Simulation summary

compound  symmetry  functional  result
NdRh3B  Pm-3m  r2SCAN  elastic constant C11 330 GPa; elastic constant C12 113 GPa; elastic constant C44 70.1 GPa
SrNiCuSi  #186  r2SCAN  elastic constant C11 192 GPa; elastic constant C12 67.0 GPa; elastic constant C13 24.4 GPa; elastic constant C33 125 GPa; elastic constant C44 17.3 GPa
RhF3  R-3c  r2SCAN  elastic constant C11 109 GPa; elastic constant C12 26.7 GPa; elastic constant C13 58.0 GPa; elastic constant C33 121 GPa; elastic constant C44 66.9 GPa; elastic constant C14 -30.3 GPa
BiSeBr  #62  r²SCAN+rVV10  elastic constant C44 13.5 GPa; elastic constant C55 14.2 GPa; elastic constant C66 5.4 GPa
HgP2  #194  r²SCAN+rVV10  elastic constant C11 120 GPa; elastic constant C12 24.0 GPa; elastic constant C13 10.3 GPa; elastic constant C33 32.9 GPa; elastic constant C44 5.4 GPa
La7GdO12  #24  r2SCAN  elastic constant C11 168 GPa; elastic constant C12 97.6 GPa; elastic constant C13 98.0 GPa; elastic constant C22 167 GPa; elastic constant C23 97.4 GPa; elastic constant C33 169 GPa
CsHgAsSe3  #14  r²SCAN+rVV10  elastic constant C44 9.8 GPa; elastic constant C55 6.3 GPa; elastic constant C66 1.5 GPa; elastic constant C15 -3.2 GPa; elastic constant C25 -1.4 GPa; elastic constant C35 6.2 GPa
C24H26Co  P-1  r²SCAN+rVV10  elastic constant C45 1.5 GPa; elastic constant C46 0.3 GPa; elastic constant C56 0.9 GPa